{"compound": "α-cristobalite SiO2 (101) with 4.9 Q3 silanols/nm², after 2.5 HF/nm² was added", "system": "one impact of a neutral 50 eV Ar atom, incident along the normal, aimed at a point 0.1 Å from the highest Si atom, on a line that passes 0.65 Å from F 0.4 Å above the top and 0.10 Å from Si 1.1 Å below the top, slab at 0 K, depths below the host's highest atom, negative above it", "method": "r2SCAN molecular dynamics", "remark": "the total energy wasn't well conserved; one trajectory, not a mean", "PE gain (t = 26.1 fs) [eV]": 10.31, "PE gain (t = 35.7 fs) [eV]": 16.11, "PE gain (t = 63.4 fs) [eV]": 24.94, "PE gain (t = 105.4 fs) [eV]": 24.23, "PE gain (t = 153.4 fs) [eV]": 20.79, "PE gain (t = 186.4 fs) [eV]": 19.70}
{"compound": "wurtzite AlN", "space_group": "P63mc", "system": "Zn on Al's site next to a vacancy of N, charge -1, spin 1/2, about Cs symmetry, nucleus: Al with 3 N at 1.88 to 1.91 Å, with the most spin", "method": "DD-PBE0 on HSE06 geometries", "remark": "the isotropic part lacks core polarization", "²⁷Al Fermi contact coupling A_iso [MHz]": 296, "axial part b of the aluminum-27 hyperfine interaction (A∥ = A_iso + 2b) [MHz]": 18.9}
{"compound": "Ir", "space_group": "Fm-3m, cubic", "system": "[1-12]-oriented step edge on the (110) face, unreconstructed, one layer high, from the vicinal (5 3 -1) surface with terraces 4.4 Å wide, for the Ir atom with 10 neighbours within 3.25 Å", "method": "PBEsol", "z − z_bulk (z along the outward normal of the vicinal surface) [Å]": 0.05, "average bond length change relative to bulk [%]": -0.3, "occupied d-band center relative to the Fermi level [eV]": -3.35}
{"compound": "the reaction MoBr4* → MoBr3* + Br* on Mo(110) precovered with 3.6 C2H5 per nm²", "system": "1.12 nm² cell", "method": "optB88-vdW//rev-vdW-DF2", "remark": "the same calculation in rev-vdW-DF2 missed its lab check on clean surfaces' barriers; the saddle has no imaginary mode on a rigid slab; an earlier saddle may be higher; further bonds break past the saddle", "saddle-point energy with respect to the gaseous reactant [eV]": -4.68}